r2SCAN meta-GGA run on indium gallium oxide (amorphous, 1 In per 1 Ga), Ga atom (bonded to 5 O; 3.48 Å from the defect) at an O vacancy holding one H (charge +1; as H on metal; the missing O was bonded to 2 In and 2 Ga; nearest metals In at 2.2 Å, Ga at 2.4 Å, Ga at 2.4 Å, In at 2.8 Å and Ga at 3.4 Å) (remark: such values missed their lab check; a learned potential made the glass) finished: ⁷¹Ga quadrupolar coupling constant C_Q = 28.2 MHz, EFG tensor asymmetry = 0.30
r2SCAN meta-GGA run on a-InGaZnO4 (low density, 5.24 g/cc), Ga atom (neighbours O at 1.96, 1.97, 2.00 and 2.01 Å; H at 1.58 Å; nearest metal Zn at 2.93 Å; 1.58 Å from the defect) at interstitial H (charge -1; as H on metal; nearest metals Ga at 1.6 Å, In at 2.7 Å, Ga at 2.7 Å, Ga at 2.9 Å and Zn at 2.9 Å) (remark: such values missed their lab check; a learned potential made the glass; usually not the lowest form at this charge) finished: ⁷¹Ga quadrupolar coupling constant C_Q = -29.6 MHz, EFG tensor asymmetry = 0.74
HSE06 on r²SCAN geometries run on indium gallium oxide (amorphous, 1 In per 5 Ga), Ga atom (with a share of the trapped electrons; neighbours O at 1.88, 1.91 and 2.07 Å; nearest metal In at 2.81 Å; 1.28 Å from the defect) at an O vacancy (charge 0; the missing O was bonded to 1 In and 3 Ga; nearest metals Ga at 1.3 Å, In at 2.2 Å, Ga at 2.4 Å, Ga at 3.0 Å and In at 3.5 Å) (remark: such values missed their lab check; a learned potential made the glass) finished: ⁷¹Ga quadrupolar coupling constant C_Q = 34.7 MHz, EFG tensor asymmetry = 0.56
HSE06 on r²SCAN geometries run on amorphous Ga-Zn oxide (Ga:Zn = 1:2), Ga atom (bonded to 4 O; 3.72 Å from the defect) at an O vacancy (charge 0; the missing O was bonded to 2 Ga and 1 Zn; nearest metals Ga at 1.5 Å, Ga at 1.6 Å, Zn at 2.0 Å, Zn at 2.7 Å and Zn at 3.6 Å) (remark: such values missed their lab check; a learned potential made the glass) finished: ⁷¹Ga quadrupolar coupling constant C_Q = 14.9 MHz
r2SCAN meta-GGA run on amorphous In-Ga-Zn-O (In:Ga:Zn = 2:1:1), Ga atom (neighbours O at 1.82, 1.88 and 1.88 Å; H at 1.64 Å; nearest metal Zn at 3.06 Å; 1.64 Å from the defect) at an O vacancy holding one H (charge +1; as H on metal; the missing O was bonded to 1 In, 1 Ga and 1 Zn; nearest metals Ga at 1.7 Å, Zn at 2.1 Å, In at 2.1 Å, In at 3.6 Å and In at 3.8 Å) (remark: such values missed their lab check; a learned potential made the glass) finished: ⁷¹Ga quadrupolar coupling constant C_Q = -12.3 MHz, EFG tensor asymmetry = 0.43
HSE06 on r²SCAN geometries run on amorphous In-Ga-Zn-O (In:Ga:Zn = 1:1:2), Ga atom (bonded to 4 O; 3.20 Å from the defect) at interstitial H (charge -1; as H on metal; nearest metals Zn at 1.7 Å, Zn at 1.7 Å, Ga at 2.5 Å, Zn at 3.0 Å and Ga at 3.2 Å) (remark: such values missed their lab check; a learned potential made the glass; usually not the lowest form at this charge) finished: ⁷¹Ga quadrupolar coupling constant C_Q = -12.5 MHz
LAK on r²SCAN geometries run on amorphous In-Ga-Zn-O (In:Ga:Zn = 1:3:6), Ga atom (bonded to 4 O; 2.88 Å from the defect) at interstitial H (charge +1; as a hydroxyl; nearest metals Zn at 2.4 Å, Zn at 2.5 Å, Zn at 2.7 Å, Ga at 2.9 Å and In at 2.9 Å) (remark: such values missed their lab check; a learned potential made the glass; the sign means little, as η is near 1) finished: ⁷¹Ga quadrupolar coupling constant C_Q = -16.7 MHz
HSE06 on r²SCAN geometries run on amorphous Ga2O3, Ga atom (bonded to 4 O; 3.77 Å from the defect) at an O vacancy (charge 0; the missing O was bonded to 3 Ga; nearest metals Ga at 1.5 Å, Ga at 1.6 Å, Ga at 2.2 Å, Ga at 3.4 Å and Ga at 3.5 Å) (remark: such values missed their lab check; a learned potential made the glass) finished: ⁷¹Ga quadrupolar coupling constant C_Q = 16.5 MHz
LAK on r²SCAN geometries run on amorphous In-Ga-Zn oxide (In:Ga:Zn = 3:1:2), Ga atom (bonded to 4 O and 1 H; to 5 O without the defect; 2.16 Å from the defect) at interstitial H (charge -1; as H on metal; nearest metals In at 1.8 Å, Ga at 2.2 Å, Zn at 2.3 Å, In at 3.1 Å and In at 3.3 Å) (remark: such values missed their lab check; a learned potential made the glass; usually not the lowest form at this charge) finished: ⁷¹Ga quadrupolar coupling constant C_Q = 19.9 MHz
r2SCAN meta-GGA run on amorphous In-Ga-Zn-O (In:Ga:Zn = 2:2:1), Ga atom (bonded to 4 O at 1.81 to 1.89 Å), defect-free, quenched sample 5 (remark: such values missed their lab check; a learned potential made the glass) finished: ⁷¹Ga quadrupolar coupling constant C_Q = 7.0 MHz, EFG tensor asymmetry = 0.52
HSE06 on r²SCAN geometries run on amorphous In-Ga-Zn oxide (In:Ga:Zn = 1:1:4), Ga atom (bonded to 4 O; 3.91 Å from the defect) at an O vacancy (charge +2; the missing O was bonded to 1 In, 1 Ga and 2 Zn; nearest metals Ga at 2.0 Å, Zn at 2.1 Å, Zn at 2.6 Å, In at 2.7 Å and Zn at 3.2 Å) (remark: such values missed their lab check; a learned potential made the glass; includes a lasting rearrangement of the glass) finished: ⁷¹Ga quadrupolar coupling constant C_Q = 15.2 MHz
HSE06 on r²SCAN geometries run on amorphous In-Ga-Zn-O (In:Ga:Zn = 3:2:1), Ga atom (bonded to 4 O; 3.20 Å from the defect) at an O vacancy holding two H (charge +2; as one H on metal and a hydroxyl; the missing O was bonded to 2 In and 1 Zn; nearest metals In at 1.9 Å, Zn at 2.3 Å, In at 2.6 Å, Ga at 2.9 Å and Ga at 3.3 Å) (remark: such values missed their lab check; a learned potential made the glass) finished: ⁷¹Ga quadrupolar coupling constant C_Q = -11.8 MHz
LAK on r²SCAN geometries run on amorphous In-Ga-Zn oxide (In:Ga:Zn = 1:3:2), Ga atom (bonded to 4 O; 2.50 Å from the defect) at interstitial H (charge +1; as a hydroxyl; nearest metals Ga at 2.4 Å, Ga at 2.5 Å, Ga at 2.5 Å, Ga at 2.7 Å and In at 3.2 Å) (remark: such values missed their lab check; a learned potential made the glass) finished: ⁷¹Ga quadrupolar coupling constant C_Q = -27.9 MHz
HSE06 on r²SCAN geometries run on amorphous In-Ga-Zn oxide (In:Ga:Zn = 4:2:3), Ga atom (bonded to 4 O; 3.95 Å from the defect) at an O vacancy holding two H (charge 0; as two H on metals; the missing O was bonded to 3 In; nearest metals In at 2.0 Å, In at 2.2 Å, In at 2.3 Å, Ga at 3.0 Å and Zn at 3.1 Å) (remark: such values missed their lab check; a learned potential made the glass) finished: ⁷¹Ga quadrupolar coupling constant C_Q = 22.5 MHz
r2SCAN meta-GGA run on gallium zinc oxide (amorphous, 5 Ga per 1 Zn), Ga atom (bonded to 5 O; 2.59 Å from the defect) at an O vacancy holding two H (charge +2; as one H on metal and a hydroxyl; the missing O was bonded to 2 Ga and 2 Zn; nearest metals Ga at 1.8 Å, Zn at 2.2 Å, Ga at 2.3 Å, Zn at 2.5 Å and Ga at 3.2 Å) (remark: such values missed their lab check; a learned potential made the glass) finished: ⁷¹Ga quadrupolar coupling constant C_Q = 8.4 MHz, EFG tensor asymmetry = 0.25
LAK on r²SCAN geometries run on amorphous In-Ga-Zn-O (In:Ga:Zn = 1:4:1), Ga atom (bonded to 4 O; to 5 O without the defect; 2.40 Å from the defect) at an O vacancy (charge 0; the missing O was bonded to 3 Ga; nearest metals Ga at 1.6 Å, Ga at 1.7 Å, Ga at 2.4 Å, Ga at 2.8 Å and Ga at 3.2 Å) (remark: such values missed their lab check; a learned potential made the glass; the sign means little, as η is near 1) finished: ⁷¹Ga quadrupolar coupling constant C_Q = -19.8 MHz
LAK on r²SCAN geometries run on amorphous In-Ga-Zn-O (In:Ga:Zn = 1:2:1), Ga atom (bonded to 4 O; 3.49 Å from the defect) at an O vacancy (charge +2; the missing O was bonded to 1 In and 2 Ga; nearest metals In at 1.8 Å, Ga at 1.9 Å, Ga at 2.2 Å, Ga at 3.5 Å and Zn at 3.7 Å) (remark: such values missed their lab check; a learned potential made the glass; includes a lasting rearrangement of the glass) finished: ⁷¹Ga quadrupolar coupling constant C_Q = -21.1 MHz
r2SCAN meta-GGA run on indium gallium oxide (amorphous, 3 In per 1 Ga), Ga atom (bonded to 5 O; 3.66 Å from the defect) at an O vacancy (charge +2; the missing O was bonded to 3 In; nearest metals In at 2.3 Å, In at 2.4 Å, In at 2.5 Å, In at 2.8 Å and Ga at 3.7 Å) (remark: such values missed their lab check; a learned potential made the glass) finished: ⁷¹Ga quadrupolar coupling constant C_Q = 21.7 MHz, EFG tensor asymmetry = 0.44
LAK on r²SCAN geometries run on amorphous In-Ga-Zn-O (In:Ga:Zn = 2:1:2), Ga atom (bonded to 5 O; 3.71 Å from the defect) at interstitial H (charge -1; as H on metal; nearest metals Ga at 1.7 Å, Ga at 1.8 Å, In at 2.7 Å, Zn at 3.0 Å and Ga at 3.3 Å) (remark: such values missed their lab check; a learned potential made the glass; usually not the lowest form at this charge) finished: ⁷¹Ga quadrupolar coupling constant C_Q = -17.1 MHz
LAK on r²SCAN geometries run on gallium zinc oxide (amorphous, 2 Ga per 1 Zn), Ga atom (bonded to 4 O; 2.51 Å from the defect) at an O vacancy holding one H (charge +1; as H on metal; the missing O was bonded to 2 Ga and 1 Zn; nearest metals Ga at 1.8 Å, Zn at 2.0 Å, Ga at 2.5 Å, Zn at 3.1 Å and Ga at 3.3 Å) (remark: such values missed their lab check; a learned potential made the glass) finished: ⁷¹Ga quadrupolar coupling constant C_Q = 42.6 MHz
HSE06 on r²SCAN geometries run on indium gallium oxide (amorphous, 1 In per 2 Ga), Ga atom (bonded to 4 O; to 5 O without the defect; 3.67 Å from the defect) at an O vacancy holding two H (charge +2; as one H on metal and a hydroxyl; the missing O was bonded to 4 Ga; nearest metals Ga at 1.8 Å, Ga at 2.0 Å, Ga at 2.2 Å, Ga at 2.2 Å and Ga at 3.3 Å) (remark: such values missed their lab check; a learned potential made the glass) finished: ⁷¹Ga quadrupolar coupling constant C_Q = -11.8 MHz